Compound & System & Functional & Remark & F binding energy (positive if bound) relative to interstitial F 8.4 Å into Si₀.₇₅Ge₀.₂₅, Fermi level at the Si₀.₇₅Ge₀.₂₅ VBM [eV] & Energy gained by moving F from an interstitial site 8.4 Å into Si₀.₇₅Ge₀.₂₅ to the bound site, EF at the gap centre of Si₀.₇₅Ge₀.₂₅ [eV] & E_bind(F) w.r.t. F_i 8.4 Å into Si₀.₇₅Ge₀.₂₅, positive if bound, EF at CBM(Si₀.₇₅Ge₀.₂₅) [eV] \\
\hline
Si dangling bond (backed by two Si and one O) with added F near the interface of SiO2 on Si0.75Ge0.25(001) strained to Si & at a depth of 0.8 Å in the Si₀.₇₅Ge₀.₂₅ from interface 2 & HSE06 & one site in one model; the site was built around H, so may be tight; a lower structure may be missing; not checked against measurements & 2.30 & 3.07 & 2.83 \\